| Formula | Theory | Remark | Unrelaxed work of separation [J/m²] |
|---|---|---|---|
| Ta3Pt/SiO2 gate stack | DFT (r2SCAN) | a learned potential made the glass | 1.559 |
| W3Nb/SiO2 gate stack | DFT (r2SCAN) | a learned potential made the glass | 2.232 |
| Ti3W/SiO2 gate stack | DFT (r2SCAN) | a learned potential made the glass; the effective work function missed its lab check | 2.825 |